We ran GGA-PBE on WTi (space group Pm-3m, cubic) (remark: doubtful: it includes the strain energy of another functional's geometry) and found that its alloy formation energy referenced to the Im-3m phases of tungsten and titanium is 37.90 meV atom⁻¹. We ran GGA-PBEsol on Ti3W (space group Fm-3m) (remark: doubtful: the cell and its end members may not have kept one structure) and found that its alloy formation energy referenced to the Im-3m phases of tungsten and titanium is -28.09 meV atom⁻¹.